DFT results

| crystal | symmetry | functional | result |
|---|---|---|---|
| orthorhombic ReKRbH9 | Pnma, no. 62 | r2SCAN | dNN(Re–H) 1.67 Å; dNN(Rb–H) 2.76 Å; dNN(K–H) 2.80 Å |
| YPSe2S2 | P-1 | r2SCAN+rVV10 | dNN(P–S) 2.01 Å; dNN(P–Se) 2.22 Å; dNN(Y–S) 2.72 Å |
| tetragonal RuHf10Sb5 | I422, no. 97 | r2SCAN | first-neighbor distance r(Hf–Hf) 2.79 Å; dNN(Ru–Sb) 2.79 Å; dNN(Hf–Ru) 2.86 Å; dNN(Hf–Sb) 2.89 Å |
| tetragonal Y4GeSe3 | I4/mmm, no. 139 | r2SCAN | dNN(Y–Ge) 2.82 Å; dNN(Y–Se) 2.89 Å |
| monoclinic Pd3CuAg3O8 | C2/m, no. 12 | r2SCAN | dNN(Cu–O) 1.92 Å; dNN(Pd–O) 2.01 Å; dNN(Ag–O) 2.07 Å |
| Li6AsS5At | P1 | r2SCAN | dNN(As–S) 2.17 Å; dNN(Li–S) 2.37 Å; dNN(Li–At) 3.05 Å |
| Zr2VN2 | C2/m | r2SCAN | dNN(V–N) 1.97 Å; dNN(Zr–N) 2.21 Å |
| tetragonal BaLi2AsP | I4mm, no. 107 | r2SCAN | dNN(As–P) 2.41 Å; dNN(Li–P) 2.63 Å; dNN(Ba–P) 3.40 Å |